PBEsol predicts that cubic Mn2CoAl in F-43m (-1% uniaxial strain parallel to [001]) (remark: doubtful) has a maximum local spin moment of 2.386 Bohr magnetons, a strain energy per atom of 0.702 meV/atom and a uniaxial tensile stress (negative in compression) of -2.058 GPa. LDA gives triclinic MnPtS4 in P-1 a maximum local spin moment of 2.886 Bohr magnetons. HSE06+D3(BJ) predicts that orthorhombic VO2At in Cmcm has a maximum local spin moment of 0.860 Bohr magnetons. HSE06 predicts that monoclinic FeAsS4 in C2/m (remark: not the ground state) has a maximum local spin moment of 1.246 Bohr magnetons. Hartree-Fock gives triclinic AgMnInS3 in P1 (under biaxial strain of +1% in the (001) plane) a maximum local spin moment of 4.777 Bohr magnetons, a strain energy per atom of 1.406 meV/atom and a direction-averaged in-plane stress σip (positive for tension) of 0.846 GPa. OFR2 gives tetragonal NaAlVO4 in I-4 a maximum local spin moment of 0.889 Bohr magnetons. PBEsol+SOC gives monoclinic Fe2P2O7 in C2/m a maximum local spin moment of 3.609 Bohr magnetons and a largest single-atom μ_orb (magnitude) of 0.038 Bohr magnetons. PBEsol gives rhombohedral Cd2Mn5Te7 in R3m (remark: not the ground state) a maximum local spin moment of 4.441 Bohr magnetons.